Computed values

Crystal; Symmetry; Theory; Barycentre of the filled part of the Te 5s band referenced to the Fermi energy [eV]; Te 5p orbital occupancy per atom; Barycentre of the filled part of the Te 5p band referenced to the Fermi energy [eV]
BaYNiTe3; C2/m; r2SCAN+rVV10; -11.32; 4.9; -3.00